Calculated properties

At the r2SCAN+rVV10 level, a normal Si–N bond at the polar-face nitrided SiO$_2$/4H-SiC interfaces (1.6 Å into the amorphous SiO2 from interface 1, the Si face, (0001), of 4H-SiC against nitrided SiO2, total charge 0, reaction: Si-N + H2 → Si-H + H-N) (remark: one path at one site in one model; may include a change elsewhere in the stack; not checked against measurements) shows an initial-state energy relative to the isolated neutral site and gas-phase H$_2$ of -0.09 eV, an energy of the transition state with respect to the neutral site plus free H$_2$ of 2.13 eV and a final-state energy, E$_{FS}$, with the bare neutral site and H$_2$ in the gas phase as the energy zero of 0.80 eV.